DFT results

InGaZnO$_{4}$ in the amorphous phase, O atom (neighbours Ga at 1.93 Å (which has 5 O), Zn at 2.15 Å (4 O), In at 2.23 Å (6 O), In at 2.23 Å (4 O); 2.47 Å from the defect) at an O vacancy (charge +2; the missing O was bonded to 1 In, 1 Ga and 1 Zn; nearest metals Ga at 2.1 Å, Zn at 2.1 Å, In at 2.5 Å, Ga at 3.0 Å and Zn at 3.4 Å); r2SCAN meta-GGA (remark: such values missed their lab check; a learned potential made the glass); electric quadrupole coupling constant C_Q of the O-17 nucleus: 2.99 MHz; η$_{Q}$: 0.41